1. Li6OsN4 (P42/nmc): PBEsol+DMFT at 600 K, paramagnetic instantaneous local moment from dynamical mean-field theory 1.776 μ_B, long-time μ$_{loc}$ (DMFT) 0.87 μ_B, band gap of the paramagnetic state from DMFT 0.0 eV
2. Cd$_3$RhK (Imma): r2SCAN meta-GGA ρ 5.76 g/cm³, energy relative to competing phases 27 meV per atom, crystal binding energy relative to isolated atoms 2.03 eV/atom, electronic density of states at the Fermi level N(E$_F$) 0.30 per eV per atom
3. VTe$_4$ (P4/mcc): r2SCAN+rVV10 mean atomic volume 29.5 A^3/atom
4. Zr2Ru5Si3 (R-3m): r2SCAN meta-GGA shear modulus μ 112 GPa, Young's modulus (Y) 291 GPa
5. K$_2$P$_2$S$_6$ (Immm): r2SCAN meta-GGA heat of formation -0.80 eV/atom
6. Sn$_3$NiBa (I4mm): r2SCAN meta-GGA heat of formation -0.49 eV/atom
7. KNi4Sb12 (Im-3): r2SCAN meta-GGA mean atomic volume 23.5 A^3/atom
8. AgCuZnGeTe4 (I-4), (102) surface: r2SCAN+rVV10 surface energy σ 0.45 J m-2
9. MnCrB$_2$ (Amm2), j: 0.38, double counting: fixed, bands: r2scan, kelvin: 600: r2SCAN+DMFT at 600 K with J = 0.38 eV and a fixed double counting relative DMFT spectral weight of the magnetic ions at the poorer gap edge (taken as 0 for no gap or a gap set by a wide band) 0.00 %
10. Sn$_2$GaGd (Cmcm): r2SCAN meta-GGA ρ 7.56 g/cm³, energy relative to competing phases 118 meV per atom, crystal binding energy relative to isolated atoms 3.74 eV/atom, electronic density of states at the Fermi level N(E$_F$) 0.45 per eV per atom
11. AsTeBr (C2/m), (10$\bar{1}$) face: r2SCAN+rVV10 surface energy σ 0.26 J m-2
12. NbAgCs$_2$Te$_4$ (Fddd), u: 4.2, double counting: fixed, bands: pbesol, kelvin: 600: PBEsol+DMFT at 600 K with U = 4.2 eV and a fixed double counting relative DMFT spectral weight of the magnetic ions at the poorer gap edge (taken as 0 for no gap or a gap set by a wide band) 0.00 %
13. CuNi3O6 (P-1), double counting: following, bands: r2scan, kelvin: 600: r2SCAN+DMFT at 600 K relative DMFT spectral weight of the magnetic ions at the poorer gap edge (taken as 0 for no gap or a gap set by a wide band) 0.00 %
14. uzonite (tetraarsenic pentasulfide): r2SCAN+rVV10 ρ 3.37 g/cm³, energy relative to competing phases 9 meV per atom, crystal binding energy relative to isolated atoms 3.22 eV/atom [measured: density = 3.385 g/cm³ (uzonite)]
15. Mg$_2$TeO$_5$ (Cmcm): r2SCAN meta-GGA bulk modulus B$_0$ 132 GPa
16. Al$_2$Ir$_3$Ti$_3$ (P4/mmm): r2SCAN meta-GGA mean atomic volume 14.9 A^3/atom